DFT results

r²SCAN ΔSCF gives the N_O-Sr_Hf complex in monoclinic HfO₂ (charge +3, on the O site with 3 Hf at 2.04 to 2.14 Å, atom: O with 1 N at 1.27 Å, 2 Hf at 2.24 to 2.63 Å and 1 Sr at 2.40 Å, 1.3 Å from the defect) (remark: such values missed their lab check) an O 1s initial-state CLS vs. the equivalent site in defect-free bulk of 4.74 eV.

r²SCAN ΔSCF on r²SCAN+rVV10 geometries gives a surface O atom (bonded to 2 La, and to Ti of the adsorbate; 0.1 Å below the adsorbate-free surface's top heavy atom) beside the adsorbed product of the step O-H* + Ti(NMe2)4 → O-Ti(NMe2)3* + HNMe2 on hydroxylated h-La₂O₃(0001) with 10.0 OH nm⁻² (at a coverage of 0.83/nm²) (remark: its lab check passed, but had no case like this; one of several forms of this termination; the surface is metastable, as it has a lower form; the substrate's O line converged slowly; the product may have lower forms) an O 1s core-level shift excluding final-state screening, relative to the same line of the substrate of 0.69 eV.